Calculated properties

monoclinic Sn4S5 (space group C2/m) was studied in HSE06, where its theoretical direct band gap equals 1.10 eV and its theoretical energy gap including spin-orbit interaction equals 1.09 eV. Within r2SCAN+U, orthorhombic La2CoO4 (space group Cmce) is found to have an enthalpy of formation of -3.03 eV atom⁻¹. Within r2SCAN+rVV10, the (01-13) surface of Cd3Te2Se (space group P3m1) is found to have a γ_surf of 0.43 J m⁻². Within r2SCAN, YFe3 (space group R-3m) is found to have an enthalpy of formation of 0.01 eV atom⁻¹. Sr3Zr2O7 (space group I4/mmm) was studied in r2SCAN, where its net magnetization equals 0.00 Bohr magnetons per atom. orthorhombic Ti3Sn was studied in r2SCAN, where its mean atomic volume equals 18.1 Å³/atom. Within r2SCAN+rVV10, the (100) face of cubic In7Te (space group Fm-3m) is found to have a γ_surf of 0.47 J m⁻². Within r2SCAN, rhombohedral Fe5Co4Ge (space group R-3m) is found to have a shear modulus of 113 GPa and a Young's modulus E of 287 GPa. Within PBEsol+DMFT at 600 K with a fixed double counting, paramagnetic, orthorhombic Mn5Ga2B2 (space group Cmce) is found to have a band gap of the paramagnetic state from DMFT of 0.0 eV, a largest equal-time local moment along one axis in DMFT of 2.55 μ_B and a largest long-time local moment (z component, paramagnetic DMFT) of 1.75 μ_B. Within r2SCAN, ScRhTe (space group F-43m) is found to have an enthalpy of formation of -1.20 eV atom⁻¹. Within r2SCAN, hexagonal MnInO3 (space group P63/mmc) is found to have a shear modulus of 70 GPa and a Young's modulus E of 188 GPa. Sc4AuAl3 (space group P4/mmm) was studied in r2SCAN, where its bulk modulus B_0 equals 88 GPa. monoclinic NbSbTe (space group C2/m) was studied in r2SCAN+rVV10, where its largest local moment equals 0.48 μ_B, its μ_0M_s equals 0.00 T and its Fermi-level spin polarization magnitude equals 0.00 %. Within r2SCAN, tetragonal ordered Ta0.5Nb0.5O2 (space group I41) is found to have a mean atomic volume of 11.7 Å³/atom. Within r2SCAN+U, monoclinic K2Mo3O10 (space group C2/c) is found to have an enthalpy of formation of -2.08 eV atom⁻¹. La5SbTe5 (space group C2/m) was studied in r2SCAN+rVV10, where its enthalpy of formation equals -1.79 eV atom⁻¹. The (101) face of tetragonal Y2SiSe (space group I41/amd) was studied in r2SCAN+rVV10, where its γ_surf equals 1.13 J m⁻². Within r2SCAN, hexagonal LuPdGa (space group P-62m) is found to have a net magnetization of 0.00 Bohr magnetons per atom. Within r2SCAN+rVV10, tetragonal ZnAl2GeN4 (space group I-42m) is found to have a net magnetization of 0.00 Bohr magnetons per atom. The (121) surface of Y3Si (space group Pnma) was studied in r2SCAN, where its γ_surf equals 1.19 J m⁻². Hf2InC MAX phase (space group P63/mmc) was studied in r2SCAN, where its enthalpy of formation equals -0.82 eV atom⁻¹. Within r2SCAN, the (103) surface of BeCdGe2P4 (space group I-4) (remark: may be polar) is found to have a γ_surf of 0.87 J m⁻². ZnInPS (space group R3m) was studied in r2SCAN, where its enthalpy of formation equals -0.61 eV atom⁻¹. Within HSE06 with spin-orbit coupling where it matters, over all directions, beta-NaFeO2-type MgSiN2 (carriers: electrons) is found to have an electron effective mass of 0.37 m_0.